Computed values

At the GGA-PBEsol level, TaAg$_{2}$In (P4mm) (remark: without LO-TO splitting) shows a top optical phonon of 178 cm⁻¹.
At the r²SCAN level, Ti$_{2}$Ge (I4/mcm) (in the Hf$_{2}$Ge lattice) (remark: without LO-TO splitting) shows a top optical phonon of 250 cm⁻¹.